Q: What does r2SCAN give for Ag$_{5}$Zn$_{3}$ intermetallic (space group Cmmm, No. 65)?
A: The mean interband ε″ (800–2500 nm) is 20.

Task: estimate the r2SCAN result for Sc$_{2}$CoPdGa$_{4}$ intermetallic (space group Amm2, No. 38).
Answer: mean Bader charge on scandium atoms 1.57 e, mean Bader charge on cobalt atoms -0.76 e, mean Bader charge on palladium atoms -1.26 e and mean Bader charge on gallium atoms -0.28 e

Q: What does r2SCAN give for TiRuPtZn (space group F-43m)?
A: The n(Ti 3d) per atom summed over filled states is 2.8, the barycentre of the filled part of the Ti 3d band referenced to the Fermi energy is -2.98 eV, the n(Ru 4d) per atom summed over filled states is 7.6, the barycentre of the filled part of the Ru 4d band referenced to the Fermi energy is -2.55 eV, the n(Pt 5d) per atom summed over filled states is 9.0 and the barycentre of the filled part of the Pt 5d band referenced to the Fermi energy is -4.51 eV.

Task: estimate the HSE06 result for Cs$_{3}$Sc$_{2}$Cl$_{9}$ (cesium scandium chloride) (space group R-3c, No. 167).
Answer: theoretical direct band gap 5.40 eV and bandgap calculated with spin–orbit coupling (SOC) 5.40 eV

Task: estimate the r2SCAN result for AgTaF$_{6}$ (silver tantalum fluoride) (space group P4$_{2}$/mcm, No. 132).
Answer: energy above the ground-state hull 0.0 meV/atom, cohesion energy 4.98 eV per atom, mass density 5.69 g cm⁻³ and energy of formation including the spin-orbit interaction -2.963 eV per atom

Q: What does r2SCAN shifted to the HSE06 gap with spin–orbit coupling give for BiNaO$_{8}$SW (space group I-4, No. 82)?
A: The long-wavelength limit of the optical refractive index n$_{∞}$ is 2.02, the high-frequency relative permittivity is 4.10, the optical constant n at 589 nm is 2.08, the optical birefringence (λ → ∞) is 0.003, the Δn at 589 nm is 0.001 and the V$_{d}$ is 25.

Q: What does r2SCAN give for BaCaZn$_{2}$Ga$_{2}$ intermetallic (space group P-3m1, No. 164)?
A: The shear modulus of elasticity is 33.1 GPa, the Young's modulus (Y) is 80.1 GPa, the lateral contraction ratio ν is 0.21, the mass density is 5.11 g cm⁻³, the B is 45.0 GPa and the Ranganathan–Ostoja-Starzewski anisotropy index is 0.45.

Q: What does r2SCAN give for Nb$_{8}$Ni$_{2}$PdSb$_{4}$ (niobium nickel palladium antimonide) (space group I-42m, No. 121)?
A: The n(Nb 4d) per atom summed over filled states is 4.4, the barycentre of the filled part of the Nb 4d band referenced to the Fermi energy is -2.20 eV, the n(Ni 3d) per atom summed over filled states is 8.7, the barycentre of the filled part of the Ni 3d band referenced to the Fermi energy is -2.67 eV, the n(Pd 4d) per atom summed over filled states is 9.4 and the barycentre of the filled part of the Pd 4d band referenced to the Fermi energy is -3.53 eV.